Simulation summary

Formula & Symmetry & Theory & Result \\
\hline
hexagonal Pb$_3$SeZr$_5$ & P6$_3$/mcm, No. 193 & r2SCAN & phonon-limited resistivity at 300 K 52 μΩ cm \\
orthorhombic S$_2$SeSn$_3$ & Pnma, No. 62 & DD-r2SCANH with spin-orbit coupling & excess of the least direct gap over the band gap by DD-r2SCANH 0.23 eV \\
orthorhombic AuCsSe & Cmcm, No. 63 & r2SCAN & theoretical Kane energy of the transition across the least direct gap 0.06 eV \\
L12 InPt$_3$ & - & r2SCAN & net magnetic moment 0.0 μB/atom \\